Computed values

Bi1 O6 Ra2 Y1 in C2/m by PBEsol => mean distance from the Y site to its 6 nearest neighbours 2.215 Å